Computed values

r2SCAN run on barium tin oxide (space group #62) finished: volumetric mass density = 5.524 g/cm3, mean nearest-neighbour distance = 2.093 Å, lattice parameter along the a axis = 13.73 Å, b lattice parameter = 4.203 Å, lattice parameter c = 6.334 Å, average distance from Sn to its 4 nearest neighbors = 2.017 Å [experimental value: BaSnO3 (perovskite type, Pm-3m): density = 7.232 g/cm³ (X-ray cell volume)]
PBEsol run on BaCu₃ (space group #166) (remark: doubtful) finished: mean magnitude of the group velocity on the Fermi surface = 4.371 10⁵ m/s